amorphous InGaZnO4 (cooled at 3 K/ps), O atom (bonded to 2 In and 2 Ga; to 1 In, 2 Ga and 1 Zn without the defect; 2.03 Å from the defect) at an O vacancy (charge +2; the missing O was bonded to 3 In; nearest metals In at 2.2 Å, In at 2.3 Å, In at 2.4 Å, Zn at 2.8 Å and Ga at 3.4 Å) by DFT-r2SCAN (remark: not checked against measurements; a learned potential made the glass; includes a lasting rearrangement of the glass; without the cell's charged background, about 0.2 eV higher per unit of positive charge; with the core hole its sign may differ) → initial-state O 1s binding energy relative to the average for oxygen in the defect-free film 0.57 eV, O 1s binding energy shift in the initial-state approximation, relative to the same atom without the defect 0.49 eV
elementary step CH2C(C)CH* + * → CHC(C)CH* + H* on Mo(111) by rev-vdW-DF2 → TS C···H distance (bond cleavage) 1.57 Å, rigid-slab imaginary frequency at the first-order saddle point, given as a positive number 943 cm-1, q_Bader(ads) at the TS -2.31 e, zero-point energy correction to the forward activation energy -0.14 eV
amorphous In-Ga-Zn oxide (In:Ga:Zn = 2:1:1), O atom (neighbours Ga at 1.89 Å (which has 5 O), Ga at 1.94 Å (5 O), In at 2.05 Å (6 O)), defect-free, quenched sample 4, 1 eV broadening, energy scale calibrated to ZnO's measured peak by r2SCAN with a full core hole (remark: such values missed their lab check; a learned potential made the glass) → O K-edge onset energy (σ = 0.25 Mb) 532.16 eV, center of mass of the O K-edge XAS spectrum between 528 and 548 eV 539.26 eV, location of the 1st of 3 maxima in the O K-edge absorption cross-section 533.9 eV, O K-edge absorption peak energy (2nd of 3 peaks) 540.1 eV, O K-edge absorption peak energy (3rd of 3 peaks) 545.4 eV
Pca2₁ Hf0.5Zr0.5O2 with 6.25% Sc on cation sites, compensated by vacancies on 1.56% of O sites, (111) film at +2% biaxial strain, one quasi-random Hf15Zr15Sc2O63 cell by DFT-r2SCAN (remark: not checked against measurements) → unit-cell dimension a 5.301 Å, unit-cell parameter b 5.088 Å, c-axis lattice parameter 5.125 Å
zinc-blende InP (F-43m), Ge on P's site by DD-RSH-CAM (remark: a charge may not be stable; this method missed its lab check) → q_max (stable charge states) 1 e
gaseous BOCl⁺, doublet, cation of: chlorooxoboron by ωB97X-D3(BJ) → r(B-O) 1.303 Å, r(B-Cl) 1.607 Å, angle Cl-B-O 180 deg
transition state in the aqueous cleavage of the Nb-O bond of NbO(OH)2-ONbO(OH)2 (a cluster model of Nb2O5) by acid hydrolysis with H3O⁺, 3 further explicit waters, etchant at 1 mol/L, hydrolysis; at this point: Nb-O breaks by ωB97M-V/SMD//B3LYP-D4 → Wiberg bond index (WBI) for the Nb-O bond to the departing group 0.04, IAO charge on the central Nb atom 1.88 e, IAO partial charge of the leaving oxygen atom -0.78 e
amorphous phase of In-Ga-Zn-O with 3:1:1 cation stoichiometry, Zn atom (bonded to 4 O at 1.92 to 2.01 Å), defect-free, quenched sample 3 by r2SCAN with semicore states (remark: such values missed their lab check; a learned potential made the glass; the sign means little, as η is near 1) → C_Q(⁶⁷Zn) -15.3 MHz
gas-phase reaction TiCp2Me2 + SiH4 → TiCp2HMe + SiH3Me by PBE0-D3(BJ) (remark: not checked against measurements) → molar enthalpy of reaction, Δ_rH_m, at 298 K -32.7 kJ mol⁻¹, ΔS of reaction at T = 298 K and p = 1 bar 29 J/(mol K)
NbPtSi (Pnma, #62), r2SCAN structure, axes b < a < c by PBEsol + Boltzmann transport with a constant mean free path (remark: the same calculation in r2SCAN missed its lab check) → low-field ordinary Hall constant at 295 K for a field applied along the a direction (positive if hole-like) -2.49 ×10⁻¹⁰ m³/C, ordinary Hall coefficient R_0 at 295 K in a weak field parallel to b (negative for electron-like carriers) -7.78 ×10⁻¹⁰ m³/C, normal Hall coefficient at 295 K in a weak magnetic field parallel to c (negative for n-type conduction) -0.071 ×10⁻¹⁰ m³/C, ordinary ⟨R_H⟩ (295 K, B → 0, orientation average) -3.45 ×10⁻¹⁰ m³/C
bare TiN(100) versus amorphous SiO2 with 4.1 OH per nm², initial uptake of tricarbonyl(trimethylenemethane)ruthenium after the inhibitor benzenethiol (100 Pa; a layer with a one-molecule gap in each cell wherever it stays), precursor at 10 Pa by transition-state theory on rev-vdW-DF2//r2SCAN+rVV10 (no better than guessing on published processes) (remark: this method missed its lab check on sticking probabilities; first steps on ideal surfaces, not a film's selectivity; one patch of a glass that a learned potential made; the limits are for a further step that takes 1 s or no time; the reference surface relaxed to a lower form; the slab has a lower form; this approach missed its lab check on selectivity; uptake on TiN(100) is rough) → lower limit of log10(uptake rate on TiN(100) / uptake rate on SiO2) at 250 °C -4.3, lower limit of log10(uptake rate on TiN(100) / uptake rate on SiO2) at 350 °C -5.0, upper limit of the common logarithm of the ratio of the uptake rate on the (100) surface of TiN to that on SiO2 at 250 °C -2.0, upper limit of the common logarithm of the ratio of the uptake rate on the (100) surface of TiN to that on SiO2 at 350 °C 0.4
cleavage of the SiH2–Br bond in gas-phase SiH2Br by ωB97M-V//ωB97X-D3(BJ) (remark: not checked against measurements) → ΔE_diss(0 K) 2.84 eV
Cu adatom on free-standing monolayer 2H-MoTe2 by DFT-HSE06 (remark: the same atoms are lower as another defect; not checked against measurements) → binding energy of the free neutral atom to the sheet (positive if bound) 1.05 eV
Ru_2 on bare β-Mo2N-type tetragonal W2N(001) by DFT-PBEsol (remark: the surface is metastable, as it has a lower form; the same calculation in r2SCAN+rVV10 missed its lab check; reactions weren't searched for, so a lower one may exist) → ΔE (surface-bond-breaking vs lowest-energy intact configuration) -1.77 eV
gaseous Hf(NMe2)4(thf), thf: tetrahydrofuran by PBE0-D3(BJ) → shortest Hf-N bond length (center to ligand) 2.051 Å, upper end of the range of central Hf to ligand N distances 2.064 Å, Hf-O bond length (central atom to ligand) 2.464 Å, intrinsic atomic orbital charge on the central Hf 1.37 e, net Bader charge on the Hf center 2.50 e
isolated system of one neutral cobalt atom and one neutral cesium atom, lowest electronic state found, relative to the separate atoms by scalar-relativistic ωB97M-V (remark: not checked against measurements) → interaction energy at a separation of 1.3 Å 38.11 eV, interaction energy at a separation of 1.4 Å 24.33 eV, interaction energy at a separation of 1.5 Å 15.52 eV, interaction energy at a separation of 1.6 Å 9.921 eV, interaction energy at a separation of 1.8 Å 4.104 eV, interaction energy at a separation of 2 Å 1.569 eV